Simulation summary

| Compound | Space group | Functional | Mean density of states in a window of roughly ±0.2 eV centred on EF [states/eV per atom] | ⟨vF⟩ [10⁵ m/s] |
|---|---|---|---|---|
| Sr2P | R-3m, No. 166 | HSE06 hybrid DFT | 0.382 | 4.569 |